hydroxylated monoclinic HfO2(-111) surface (2.3 terminal OH/nm², 2.3 bridging OH/nm²), surface O atom (bonded to H and Hf, and to Ta of the adsorbate; donating an H bond to O; 0.6 Å above the adsorbate-free surface's top heavy atom) beside reacted Ta(NtBu)(NEt2)3 (turned into C16H40N4Ta (with H from the slab, on O)), surface coverage 0.57 nm⁻² / r2SCAN on r2SCAN+rVV10 geometries (remark: other products may be lower) / Bader charge of O (ground state): -1.35 e / Bader charge of O (with the core hole, counting its charge): -0.86 e
interstitial H near the interfaces of ZrO2 on an interfacial SiO2 layer on Si(001), 2.0 Å into the amorphous ZrO2 from interface 3, the second interface of SiO2 with ZrO2, bonded to 1 O at charge +1, bonded to 2 Zr at charge -1, Fermi level at the VBM of Si, against H2 molecules / HISS (remark: one site in one model; not converged with the cell's size; its depth differs with its charge; not checked against measurements) / formation energy (charge -1): 1.01 eV
the reaction AlH2* + CuCl* → AlH2Cl* + Cu* on Al/Cu-terminated θ-CuAl2(101) / r2SCAN+rVV10//rev-vdW-DF2 (remark: this method puts whole depositions too far uphill) / reaction energy (each species adsorbed separately): -0.21 eV
clean InAs(001)-β2(2×4), reaction CCl4(g) → CCl3* + Cl* (dissociative adsorption; CCl3 goes to the As atom and Cl to the In atom) at a threefold atom at the trench's edge and the dimer atom that it bears (bare In and bare As), 2.96 nm² cell / rev-vdW-DF2//r2SCAN+rVV10 (remark: not checked against measurements) / adsorption energy before reaction (negative if bound): -0.44 eV / reaction energy (from the separated reactants to the product): -1.89 eV